SrGa3 (Pm-3m)
functional: PBE+D3(BJ)
longitudinal acoustic velocity (polycrystalline average): 3.807 km s⁻¹
polycrystalline shear wave velocity: 2.330 km s⁻¹
Debye characteristic temperature from elastic data: 272.2 K

KSb2 (Fd-3m), on the lattice of KBi2
functional: MACE-MPA-0 (machine-learned potential)
longitudinal acoustic velocity (polycrystalline average): 2.495 km s⁻¹
polycrystalline shear wave velocity: 1.262 km s⁻¹
Debye characteristic temperature from elastic data: 126.6 K